First-principles data

## wurtzite ZnO alloyed with Ca at 25% of the cation sites, relaxed lattice parameters and positions (zero stress), one Zn36Ca12O48 SQS, no configurational averaging
r2SCAN results
remark: not checked against measurements
piezoelectrically stiffened longitudinal sound velocity along the c axis: 5.93 km s⁻¹

## amorphous Al2O3 with a surface F coverage of 7.2 nm⁻², etch step *AlF2 + HF(g) → *AlF2-F + H (on 1 O) (HF splitting its H-F bond), Al site, starting bond distances to F/F/O/O = 1.65/1.72/1.79/1.82 Å, 1.11 nm² cell
r2SCAN+rVV10 results
remark: one patch of a glass that a learned potential made; one site of one small amorphous model; the product has a lower form; the surface is metastable, as it has a lower form
dipole change Δμ per cell along the outward surface normal (adsorbed-product state minus starting surface): 0.29 e Å

## GeMe4 adsorbed on bare Cu(111), associative (non-dissociative) adsorption at 1.14 nm⁻²
r2SCAN+rVV10 results
minimum nonbonded H(ads)···Cu(surf) distance: 2.34 Å

## clean (100)-oriented TiN surface, reaction [C4H9S]* + MoO2Br2 → Br* + [C4H9S]MoO2Br* at a full inhibitor layer of butanethiol (bound by BuSH → C4H9S* + ½ H2; 5.6 per nm²), less one molecule per cell,, cell footprint 1.78 nm², gas pressure set to 10 Pa
transition-state theory on optB88-vdW//r2SCAN+rVV10 results
remark: not checked against measurements; a higher saddle may lie on the way; from a constrained structure, not a true saddle; its electronic state is in doubt; the reference layer relaxed to a lower form; the top may be a constrained point on the way into the layer; with estimated vibrations
Arrhenius activation energy of the reaction from the adsorbed state at 400 °C: 0.69 eV
log10(k/s⁻¹) from the adsorbed state at 400 °C: 7.1
log10 of the gross forward rate per site in s⁻¹ at 400 °C, not corrected for the reverse reaction: -2.6

## diamond cubic Si (Fd-3m), interstitial As, in its lowest form at each charge
HSE06 results
Ω_rel for q = -1 with E_F at the valence-band maximum: 18.0 Å^3
trace of the relaxation volume tensor for q = -1, E_F at the CBM: 20.9 Å^3
dE_f/dε_∥ ((001) biaxial strain, tension positive, charge state -1, E_F = E_VBM): -138 meV/%
lowest slope of formation energy vs. tensile strain among defect orientations, uniaxial stress along [110], charge -1, Fermi level at the valence band maximum: -141 meV/%
upper limit over orientations of the formation energy vs. tensile strain slope, uniaxial stress along [110], charge -1, Fermi energy at the valence band edge: 12 meV/%

## unimolecular decomposition SnBr4⁻ → Br⁻ + SnBr3 in vacuum
ωB97M-V//ωB97X-D3(BJ) results
remark: not checked against measurements
0 K dissociation energy: 2.21 eV

## wurtzite GaN alloyed with La at 16.7% of the cation sites, film orientation (0001), -1% biaxial strain, Ga40La8N48 simulation cell, one quasi-random structure
r2SCAN results
remark: not checked against measurements
lattice constant a: 3.289 Å
lattice parameter c: 5.382 Å

## gallium-doped tetragonal Hf0.5Zr0.5O2 (space group P42/nmc) with Ga on 18.8% of its cation sites and compensating vacancies on 4.69% of its O sites, relaxed lattice parameters and positions (zero stress), one Hf13Zr13Ga6O61 SQS, no configurational averaging
PBEsol results
remark: the same calculation in r2SCAN+rVV10 missed its lab check; the tetragonal cell is distorted, and is tetragonal only on average
direction-averaged clamped-strain static permittivity: 26.5
smallest principal component of the clamped static dielectric tensor: 19.9
median principal value of the static relative permittivity tensor, constant strain: 28.0
largest principal static relative permittivity ε^S: 31.6

## hydroxylated (110) face of rutile SnO2 with 4.7 terminal OH and 4.7 bridging OH per nm², reaction O-H* + MoO2Cl2 → O-MoO2Cl* + HCl (first ligand exchange), 1.29 nm² slab cell
HSE06-D3(BJ)//r2SCAN+rVV10 results
remark: not checked against measurements; sensitive to the slab's thickness
adsorption energy prior to reaction, negative for binding: -1.14 eV
overall reaction energy, from separated reactants to separated products: -0.39 eV
E_rxn at the most stable site found (separated products vs. separated reactants): -0.50 eV
reaction energy ΔE, separated reactants → adsorbed products (before desorption): -0.49 eV
desorption energy of the gaseous product: 0.10 eV

## Mo2 N1 (I41/amd, no. 141), Ni diffusion by exchange with a vacancy, occupying the Mo lattice site, associated with a missing Mo atom
RPBE on r2SCAN geometries results
remark: the same calculation in r2SCAN missed its lab check; the host's order may not be its lowest; the perfect host can distort, which makes this less sure; the ideal crystal is unstable in this method; may not be converged with the cell's size; a lower path may be missing
Q at fixed vacancy concentration: 2.62 eV

## N1 W2 (I41/amd, no. 141), Ta diffusing interstitially
optB86b-vdW on r2SCAN geometries results
remark: not checked against measurements; the host's order may not be its lowest; a lower path may be missing
migration energy along [100]: 1.16 eV
migration energy for three-dimensional diffusion: 1.69 eV
formation energy of the highest transition state for Ta migration, referenced to bulk Ta: 8.54 eV
direct interstitial hopping barrier (no intermediate substitutional configuration): 0.72 eV

## In2O3 in the amorphous phase, O atom (bonded to 4 In; 2.68 Å from the defect) at interstitial H (charge -1; as H on metal; nearest metals In at 1.8 Å, In at 1.9 Å, In at 3.2 Å, In at 3.3 Å and In at 3.4 Å)
LAK on r2SCAN geometries results
remark: such values missed their lab check; a learned potential made the glass; usually not the lowest form at this charge; includes a lasting rearrangement of the glass; the sign means little, as η is near 1
¹⁷O C_Q: -1.67 MHz

## H2S adsorption complex on clean Nb(110), associative (non-dissociative) adsorption at 0.81 nm⁻²
rev-vdW-DF2 results
remark: the same calculation in r2SCAN+rVV10 missed its lab check; at best metastable, as a reacted form is lower in r2SCAN+rVV10
adsorption energy (negative if bound): -1.12 eV

## pseudomorphic Ni on Rh(110), 3 monolayers
r2SCAN+rVV10 results
remark: the slab's magnetism may be an artefact; two layers have merged into one denser, buckled layer
vacuum level relative to the Fermi level: 4.65 eV
shortest distance between the first layer and substrate Rh atoms: 2.47 Å
mean Bader charge per first-layer atom: 0.10 e
abs(m_s) per atom in the topmost layer, Hirshfeld partitioning: 0.98 μB
top-layer d-band center, ε_d − E_F: -1.91 eV

## Ga1 Sb1 (F-43m, no. 216), C substituting for Ga at an intrinsic stacking fault (ISF) on (111), charge state +1
r2SCAN results
net atomic charge of C from Bader analysis, site nearest the fault plane: -1.11 e
d_min(C–X) at the site nearest the fault plane, X = any neighboring atom: 2.311 Å
QTAIM charge of C at a site remote from the fault: -1.10 e
C nearest-neighbour distance far from the fault plane: 2.321 Å

## rutile GeO2 (P42/mnm, no. 136), H–N defect pair (H_i–N_O), charge-state-specific ground-state geometry
r2SCAN results
remark: not checked against measurements
minimum principal component of the elastic dipole tensor for q = 0 (positive = expansive): 2.7 eV
intermediate eigenvalue of the elastic dipole tensor in charge state 0 (positive for lattice expansion): 5.2 eV
largest eigenvalue of the defect force-dipole tensor at charge 0 (positive when the defect expands the lattice): 7.8 eV

## β-Si3N4(0001) with 6.0 OH/nm² and 6.0 NH/nm², reaction O-[C3H9Si]* + Ru(EtCp)2 → O-Ru(EtCp)* + [C3H9Si]EtCp (Ru(EtCp)2 = bis(ethylcyclopentadienyl)ruthenium) at a full inhibitor layer of (dimethylamino)trimethylsilane (bound by SiMe3(NMe2) + H* → SiC3H9* + C2H7N; 2.0 per nm²), less one molecule per cell,, cell footprint 1.50 nm², gas pressure set to 10 Pa
transition-state theory on ωB97M-V//r2SCAN+rVV10 results
remark: not checked against measurements; from a constrained structure, not a true saddle; the slab has a lower form; with estimated vibrations
log10(k/s⁻¹) from the adsorbed state at 250 °C: -44.1

## zinc- and tin-codoped wurtzite GaN, with 16.7% and 16.7% of cation sites occupied, respectively, fully relaxed, single Ga32Zn8Sn8N48 SQS, single domain
PBEsol results
remark: the same calculation in r2SCAN+rVV10 missed its lab check; the gap is narrow, which makes responses unsure
piezoelectric charge coefficient (d33): 3.9 pm/V
piezoelectric charge coefficient (d31): -2.0 pm/V
piezoelectric charge coefficient (d15): -4.2 pm/V
d33,f with in-plane substrate clamping, along c: 2.76 pm/V

## clean Ru(0001) surface after uptake of 7.9 H atoms/nm², lateral cell area of 0.76 nm²
r2SCAN+rVV10 results
remark: this method missed its lab check on level shifts
vacuum level relative to the Fermi level: 5.12 eV
Φ(modified) − Φ(unmodified): 0.05 eV

## gaseous MoHCl4⁻, triplet, anion of: tetrachlorohydridomolybdenum
B2GP-PLYP-D3(BJ)//ωB97X-D3(BJ) results
remark: the singlet is spin-contaminated, so the true gap is probably about twice this
E(singlet) − E(triplet): 0.37 eV

## antipolar Pbca phase of Hf0.5Zr0.5O2 with Y and P substituted on 9.38% and 9.38% of the cation sites, respectively, relaxed lattice parameters and positions (zero stress), one Hf13Zr13Y3P3O64 SQS, no configurational averaging
LDA results
remark: not checked against measurements; a more distorted form of the stress-free monoclinic phase is lower
energy relative to the monoclinic phase: 53.6 meV per formula unit

## monolayer H-WTe2 on a polar monolayer of α-In2Se3, 2×2 on √3×√3 cells, rotated by 30°, the polar layer strained to fit, the polar layer's dipole towards H-WTe2, which lies on its fourfold side
rev-vdW-DF2 results
remark: not checked against measurements
valence band offset (H-WTe2's edge minus the polar layer's): 0.326 eV
valence band edge of H-WTe2 relative to the vacuum below the polar layer: -6.179 eV
conduction band offset (H-WTe2's edge minus the polar layer's): 0.559 eV
conduction band edge of H-WTe2 relative to the vacuum below the polar layer: -5.048 eV

## N1 Ta1 (P-6m2, no. 187), W diffusing interstitially
r2SCAN results
remark: not checked against measurements
in-plane migration barrier, (001) plane: 1.91 eV
E_m (3D), upper bound: 2.82 eV
formation energy of the highest transition state for W migration, referenced to bulk W: 16.53 eV

## gas-phase dissociation NbO(OMe) → Nb(OMe) + O
ωB97M-V//ωB97X-D3(BJ) results
remark: not checked against measurements
energy required to break the bond at T = 0 K: 7.41 eV

## In-Ga-Zn oxide (amorphous, 1:2:1 metal atomic ratio), In atom (neighbours O at 2.08, 2.11, 2.12, 2.16 and 2.17 Å; nearest metal Ga at 3.16 Å; 4.88 Å from the defect) at an O vacancy holding one H (charge 0; as H on metal; the missing O was bonded to 1 In and 2 Zn; nearest metals Zn at 1.8 Å, Zn at 1.8 Å, In at 2.6 Å, Ga at 3.3 Å and Ga at 3.7 Å)
HSE06 on r2SCAN geometries results
remark: a learned potential made the glass; this form is never the stable one in HSE06
s-projected atomic spin population (PAW sphere): 0.002 electrons
p-electron spin moment of the atom within its PAW sphere: 0.002 electrons
d-projected spin population within the atomic PAW sphere: 0.001 electrons

## reactant complex of the gas-phase oxidative addition Rh(acac)(CO) + SiH2Cl2 → Rh(SiH2Cl)(acac)Cl(CO), singlet; acac: acetylacetonate
ωB97X-D3(BJ) results
scissile Si–Cl bond distance: 2.12 Å
Mayer bond order of the Si–Cl bond broken in the reaction: 0.92
Rh-Si internuclear distance for the bond formed in going from reactants to products: 3.36 Å
Mayer bond order of the Rh–Si bond formed in the reaction: 0.00
Rh-Cl internuclear distance for the bond formed in going from reactants to products: 2.35 Å
Mayer bond order of the Rh–Cl bond formed in the reaction: 0.49

## amorphous In-Ga-Zn oxide (In:Ga:Zn = 2:1:1), O atom (bonded to 2 In and 1 Zn; 2.89 Å from the defect) at an O vacancy holding one H (charge -1; as H on metal; the missing O was bonded to 2 Ga and 1 Zn; nearest metals Ga at 1.7 Å, Ga at 1.9 Å, Zn at 2.4 Å, Ga at 2.6 Å and Ga at 3.7 Å)
LAK on r2SCAN geometries results
remark: such values missed their lab check; a learned potential made the glass; the structure isn't a minimum in HSE06; metals trap two of the electrons, and in HSE06 such forms are almost never as stable as charge +1
¹⁷O C_Q: 4.49 MHz

## Si–O bond cleavage in Si(OH)3-OSi(OH)3 (SiO2 cluster model) by HF with acetic acid in aqueous solution, associative reaction path, 1 M etchant as a preformed complex, 3 added explicit waters
PBE0-D3(BJ)/SMD//B3LYP-D4 results
remark: this method missed its lab check
free energy of activation ΔG_act (25 °C, max. rise from reactants or any prior minimum): 48.6 kJ/mol
log10 of the Eyring rate constant per bond (s⁻¹) at 25 °C and 1 M preassociated etchant: 4.3

## the gas-phase ion-pair formation e⁻ + AlH2(OMe) → AlH2⁺ + OCH3⁻ + e⁻
CCSD(T)//ωB97X-D3(BJ) results
remark: not checked against measurements
0 K thermochemical limit for the reaction: 10.57 eV

## reactant complex of the gas-phase oxidative addition Ru(dmbd)(CO)2 + H2O → RuH(dmbd)(OH)(CO)2, singlet; dmbd: 2,3-dimethylbutadiene
PW6B95-D3(BJ)//ωB97X-D3(BJ) results
remark: not checked against measurements
298 K enthalpy referenced to the isolated reactants: -48.6 kJ/mol

## gaseous TaOI2⁺, singlet, cation of: diiodooxotantalum
ωB97X-D3(BJ) results
Hirshfeld charge of the tantalum atom: 0.91 e
Hirshfeld charge of the oxygen atom: -0.26 e
Hirshfeld atomic charge of each I: 0.17 e

## AlN(0001), with NH2 on three in four of the top Al atoms and NH3 on the rest, after replacing 9.0 NH2 per nm² by Cl, removal of one surface atom as AlCl3(g), 1.00 nm² cell
HSE06//r2SCAN+rVV10 results
remark: not checked against measurements; an upper bound; the polar slab has an unscreened field
energy cost of removal at the easiest site found, with any ligands abstracted from the surface: 3.59 eV